DFT results

r²SCAN+rVV10 predicts that Pb4CdSe3Te2 (Cm) has an electron band mass of 0.17 m0.